Calculated properties

At the level of a mean-field microkinetic model on rev-vdW-DF2 (worse than guessing on published processes), thermal ALD of TiSi2 on Si/Ti-terminated C54-TiSi2(131) (axes a < b < c) from TiI4, then SiH3CH3 (doses: 10 Pa for 2 s then 100 Pa for 10 s, with 5 s purges) (remark: this model missed its lab check; saturation is unsure, as dense layers rebuild the surface; no growth of TiSi2, with solid C favoured; that may be false, as this functional puts deposition too far uphill) shows a net growth per cycle (GPC) of Si at 100 °C of 0.00 atoms/nm², a net growth per cycle (GPC) of Ti at 100 °C of 0.00 atoms/nm², a net growth per cycle (GPC) of Si at 200 °C of 0.00 atoms/nm², a net growth per cycle (GPC) of Ti at 200 °C of 0.00 atoms/nm², a net growth per cycle (GPC) of Si at 300 °C of 0.00 atoms/nm² and a net growth per cycle (GPC) of Ti at 300 °C of 0.00 atoms/nm².
At the LAK on r2SCAN geometries level, a Zn atom (bonded to 4 O; 2.92 Å from the defect) at an O vacancy (charge +2; the missing O was bonded to 1 In and 2 Ga; nearest metals Ga at 2.4 Å, In at 2.5 Å, Ga at 2.5 Å, Zn at 2.9 Å and Zn at 3.3 Å) in amorphous In-Ga-Zn oxide (In:Ga:Zn = 1:3:2) (remark: such values missed their lab check; a learned potential made the glass) shows a zinc-67 quadrupolar coupling C_Q of 10.4 MHz.
At the HSE06 hybrid DFT level, the B_i defect in beta-silicon nitride (space group P6_3/m, no. 176) shows a dNN(B–Si) at q = -4 of 1.85 Å and a dNN(B–Si) at q = -5 of 1.80 Å.
At the CCSD(T)//ωB97X-D3(BJ) level, the gas-phase ion-pair formation e⁻ + Ga(NHMe)3 → Ga(NHMe)2⁻ + NHMe⁺ (rearranged) + e⁻ (remark: not checked against measurements) shows a reaction threshold energy from thermochemistry at 0 K of 7.98 eV.
At the r2SCAN on r2SCAN+rVV10 geometries level, intact adsorbed MeSH on bare Rh(111) (coverage 1.01 per nm²) (remark: at best metastable, as a reacted form is lower) shows a surface work function in the presence of the adsorbate of 4.05 eV.
At the r2SCAN meta-GGA level, extra O atom at an interstitial site near the amorphous Al2O3/amorphous InGa3Zn2O8 interface (1.9 Å into the amorphous InGa3Zn2O8 from interface 1, bonded to 2 Ga + 1 Zn at charge +1, bonded to 1 Ga + 1 In + 1 Zn at charge -2) (remark: one site in one model; includes a wider rearrangement of the stack; the defect moves or rebonds away from this site; not converged with the cell's size; its depth differs with its charge; the same calculation in HSE06 missed its lab check) shows an effective U for charge state -1 of -0.93 eV.
At the HSE06 hybrid DFT level, Re on Al's site in zinc-blende AlP (space group F-43m) (with the pure elements as reservoirs) (remark: a hybrid suits this metal reservoir poorly; not checked against measurements) shows a defect formation energy at mid-gap of 3.44 eV, an equilibrium charge state for a mid-gap Fermi level of 0.00 e, a formation energy (charge +2, Fermi level at VBM) of 2.18 eV, a formation energy (charge +1, Fermi level at VBM) of 2.50 eV, a formation energy (charge 0, Fermi level at VBM) of 3.44 eV and a formation energy (charge -1, Fermi level at VBM) of 5.70 eV.
At the HSE06 on r2SCAN geometries level, an O atom (bonded to 4 In; 2.88 Å from the defect) at interstitial H (charge +1; as a hydroxyl; nearest metals Zn at 2.4 Å, In at 2.6 Å, In at 2.7 Å, In at 2.7 Å and Zn at 3.0 Å) in In-Zn-O in the amorphous phase (In:Zn at. ratio 2:1) (remark: such values missed their lab check; a learned potential made the glass; includes a lasting rearrangement of the glass) shows a ¹⁷O quadrupole coupling constant (C_Q) of 2.59 MHz.
At the rev-vdW-DF2 level, subsurface interstitial N under the Co/Si-terminated CoSi(100) surface (the most weakly bound atom of an adsorbed layer of 10.3 N atoms/nm² (8 per cell), with the others left on the surface, most stable site up to 2.15 Å deep) (remark: metastable, as a structure with a displaced host atom lies lower) shows a magnitude of the largest host-atom displacement from all N in the simulation cell of 1.13 Å and a N-induced host strain energy (supercell total for all N atoms) of 6.09 eV.
According to r2SCAN on r2SCAN+rVV10 geometries, intact adsorbed Hf(NMe2)4 on bare Pd(111) (coverage 0.95 per nm²) has a surface work function in the presence of the adsorbate of 3.80 eV.
At the binary-encounter-Bethe (BEB) theory on G0W0 levels//ωB97X-D3(BJ) level, gaseous PHF (name: fluorohydridophosphorus) (remark: not checked against measurements) shows a ⟨σ_ion v⟩ for Maxwellian electrons at kT_e = 2 eV of 1.3e-16 m³/s, a ⟨σ_ion v⟩ for Maxwellian electrons at kT_e = 3 eV of 1e-15 m³/s, a ⟨σ_ion v⟩ for Maxwellian electrons at kT_e = 5 eV of 6.4e-15 m³/s and a ⟨σ_ion v⟩ for Maxwellian electrons at kT_e = 10 eV of 3.3e-14 m³/s.
According to r2SCAN with HSE06 band edges, the Be_Y defect in YAl3N4 (space group Cm, no. 8) (an ordered alloy) (remark: a charge may not be stable; such peaks were too low in GaN; this method missed its lab check on levels) has a photoluminescence peak energy for radiative recombination of a conduction-band electron with the defect in charge state 0 of 1.23 eV.
According to r2SCAN meta-GGA, the B atom at the Cu/Ta2N coincidence interface with Cu(111) parallel to Ta-terminated trigonal Ta2N(0001) (substituting on the most open Cu site, one solute atom per 0.72 nm², matched at 13:9 surface cells, rotated by 13.9°, Ta2N strained by -1.2% and -1.2%) (remark: not checked against measurements; an idealized interface, with no sites tried inside the Ta2N) has an E_seg relative to an interstitial site in bulk Cu (negative if bound) of -1.10 eV.
According to HSE06-D3(BJ)//r2SCAN+rVV10 with a ωB97M-V cluster correction, the reaction O-H* + Si3H8 → O-SiH2(SiH3)* + SiH4 (first ligand exchange) on hydroxylated α-cristobalite SiO2(101) (single silanols, 4.9 OH/nm²) (1.63 nm² cell) (remark: not checked against measurements) has a ΔE_ads of the pre-reaction complex (negative when bound) of -0.58 eV, a reaction energy from separated reactants to separated products of -1.17 eV, a pre-desorption reaction energy E_rxn (vs. separated reactants) of -1.44 eV and an energy cost of releasing the product molecule from the surface into the gas phase of 0.26 eV.
According to r2SCAN meta-GGA, the substitutional Al-Mo pair (both on Cu sites) in copper (space group Fm-3m, no. 225) (108-site supercell) (remark: this method missed its lab check on indium's pairs in Cu and Ag) has a binding energy Eb in the most energetically favorable arrangement identified (positive values indicate attraction) of 0.090 eV.
According to ωB97M-V//ωB97X-D3(BJ), the reactant complex of the gas-phase reaction HfCpCl3 + Si(NH2)(OSiH3)3 → Hf(NHSi(OSiH3)3)CpCl2 + HCl (singlet; second reactant: a molecular model of an amino group on oxide; surface modeled: silicon oxynitride) (remark: not checked against measurements) has a 298 K enthalpy referenced to the isolated reactants of -99.5 kJ mol⁻¹.
According to r2SCAN+rVV10, the reaction O-H* + GaMe3 → O-GaMe2* + CH4 (first ligand exchange) on hydroxylated bixbyite In2O3(111), with 3.4 bridging OH per nm² (1.78 nm² cell) has a ΔZPE‡ (transition state minus adsorbed state) of -0.12 eV, a ZPE correction to the apparent activation barrier, measured from the separated reactants of -0.11 eV, a zero-point vibrational contribution to ΔE_ads in the pre-reaction state of 0.01 eV and a change in zero-point energy from the separated reactants to the separated products of -0.04 eV.
At the r2SCAN on r2SCAN+rVV10 geometries level, a Br atom (bonded to Hf of the surface; accepting 2 H bonds from O) of reacted HBr (split into Br (on Hf) and H (on O)) on hydroxylated monoclinic HfO2(-111), with 2.3 terminal OH, 2.3 bridging OH and 2.3 H2O per nm² (coverage 0.76 per nm²) (remark: other products may be lower) shows a Bader effective charge of bromine in the ground state of -0.71 e, a Bader charge of Br with the core hole (hole charge included) of 0.05 e and an adsorbate Bader electron gain in the core-hole state (overstates charge transfer) of 0.23.
At the rev-vdW-DF2 level, an ordered monolayer of the phosphonic acid C12H27O3P (R-PO(OH)2 → RPO3H* + ½ H2, R = dodecyl) on bare CoSi2(111), ending in a Si-Co-Si trilayer (remark: this kind of calculation missed its lab check; at one density or more, a proton has passed between the heads, so the equation gives their average form; at one density or more, includes a rearrangement of the surface) shows a molecular surface concentration (3.28 or 4.1, whichever has the lower energy per molecule) of 4.10 molecules/nm².
At the RPBE on rescaled r2SCAN geometries level, the N_i defect in RuTi (space group Pm-3m, no. 221) (under 1 bar of N2, if no compound forms) (remark: not checked against measurements) shows a log10 of the nitrogen solubility (atoms per host atom) at 100 °C of -7.0, a log10 of the nitrogen solubility (atoms per host atom) at 400 °C of -5.8 and a log10 of the nitrogen solubility (atoms per host atom) at 800 °C of -5.1.
According to PBEsol on HSE06 geometries, B_Mg–Na_Mg in periclase (magnesia) (charge +1, spin 1/2, about C1 symmetry, nucleus: Mg with 6 O at 2.02 to 2.12 Å, 2.11 Å from the atom with the most spin) (remark: the sign means little, as η is near 1) has a CQ(²⁵Mg) of 0.53 MHz.
According to one-shot HSE06 on r2SCAN+rVV10 orbitals and geometries, a free-standing (-111) film of 6 cation layers cut from monoclinic (P21/c) ZrO2 (2×1 cell, bare, doped with 1 Si for Zr per 89 Å² cell, dopants in the second cation layer) (remark: the same calculation in r2SCAN+rVV10 missed its lab check) has a segregation energy E_seg with respect to the middle of the film (negative values favor segregation) of -0.146 eV per Si.
At the r2SCAN meta-GGA level, vacancy-mediated migration of silver in Ni2Al3 (space group P-3m1, no. 164) (on Al's site, paired with a vacancy of Al, rich limits set by the pure elements or spontaneous vacancies, ignoring other compounds) (remark: this method missed its lab check; an upper bound; diffusion in real samples may be far faster) shows an activation energy of diffusion with equilibrium vacancies, Ni-rich of 2.95 eV and an activation energy of diffusion with equilibrium vacancies, Al-rich of 4.01 eV.
At the harmonic transition-state theory on RPBE//rev-vdW-DF2 level, the reaction Ru(cymene)(chd)* → Ru(cyclo[CH2CHCHCHCHCH])(cymene)* + H* on Ru(0001) precovered with 7.5 O per nm² (1.59 nm² cell, chd: 1,3-cyclohexadiene, cymene: p-cymene) (remark: any barrier to entering the layer is left out; may be too fast, as any rise to the separated fragments isn't counted) shows a log10 of the reactive sticking coefficient at 300 °C, neglecting site blocking by the layer of -16.7.
At the binary-encounter-Bethe (BEB) theory on G0W0 levels//ωB97X-D3(BJ) level, gaseous BiPh2 (name: diphenylbismuth) (remark: this method missed its lab check) shows a maximum total electron-impact ionization cross section of 34.0 Å².
According to HISS + one-dimensional multiphonon theory with HSE06 coupling, S_C–N_i in 4H-silicon carbide (on the hexagonal site of C, net spin 1 μB at charge 0 and 0 μB at charge -1, in a metastable form at charge 0) (remark: one charge is never the lowest (negative U); such values missed their lab check badly, and real capture can be far faster) has a direct multiphonon electron capture cross-section at 300 K, charge state 0 of 3e-19 cm².
According to PW6B95-D3(BJ)//ωB97X-D3(BJ), the gas-phase ligand-exchange reaction WO(CH3)2F2 + Al(CH3)3 → WO(CH3)3F + Al(CH3)2F (remark: not checked against measurements) has a 298 K enthalpy of the transition structure for elementary step 2 of 2 on the singlet PES relative to infinitely separated reactants of -77.6 kJ mol⁻¹.
At the DD-r2SCAN level, the Cr_In defect in zinc-blende indium(III) phosphide (space group F-43m, no. 216) (net spin 3 μB at charge 0 and 4 μB at charge -1) (remark: from an extrapolated curve; such barriers missed their lab check, and real ones can be far lower) shows a classical barrier for electron capture at charge state 0 (configuration-coordinate diagram) of 0.19 eV and a classical barrier to hole trapping by the defect in charge state -1, from configuration-coordinate curves of 0.93 eV.
At the r2SCAN-D4//rev-vdW-DF2 level, solid Os(cod)(C7H7F) (C7H7F has SMILES Cc1ccc(F)cc1) (molecular crystal, space group P21/c, 4 formula units per primitive cell, hypothetical packing copied from the Ru analogue, an ordered model of a disordered crystal) (remark: the same calculation in rev-vdW-DF2 missed its lab check on differences between like compounds) shows an electronic sublimation energy (no vibrational corrections) of 104.2 kJ mol⁻¹, a Δ_subH at 298 K of 98.8 kJ mol⁻¹ and a D4 dispersion contribution to the static sublimation energy of 67.2 kJ mol⁻¹.
At the LAK on r2SCAN geometries level, an O atom (bonded to 4 Zn; 2.44 Å from the defect) at interstitial H (charge -1; as H on metal; nearest metals Zn at 1.6 Å, Zn at 1.7 Å, Zn at 2.8 Å, Zn at 2.8 Å and Ga at 3.0 Å) in amorphous mixed oxide of indium, gallium and zinc in the atomic proportions 2:1:3 (remark: such values missed their lab check; a learned potential made the glass; usually not the lowest form at this charge) shows a ¹⁷O quadrupole coupling constant (C_Q) of -2.57 MHz.
According to r2SCAN meta-GGA, V_Si plus added H close to the interface between HfO2 and Si(001) (3.1 Å into the Si from interface 1, the upper (001) face of Si against HfO2) (remark: one site in one model; includes a wider rearrangement of the stack; not checked against measurements) has an Eb(H) at constant q = 0 (vs. free H atom, Eb > 0 means bound) of 2.87 eV and a H detachment energy to a free atom (electron chemical potential at the Si conduction band bottom, positive if bound) of 3.09 eV.
At the r2SCAN meta-GGA level, a Zn atom (bonded to 5 O; 3.51 Å from the defect) at an O vacancy holding one H (charge -1; as H on metal; the missing O was bonded to 1 Ga and 2 Zn; nearest metals Ga at 1.8 Å, Zn at 1.9 Å, Zn at 2.5 Å, Ga at 2.9 Å and Zn at 3.4 Å) in amorphous mixed oxide of indium, gallium and zinc in the atomic proportions 1:3:6 (remark: such values missed their lab check; a learned potential made the glass; it may ionize in a larger cell; metals trap two of the electrons, and in HSE06 such forms are almost never as stable as charge +1) shows a zinc-67 quadrupolar coupling C_Q of 17.5 MHz and an electric-field-gradient (EFG) asymmetry η of 0.62.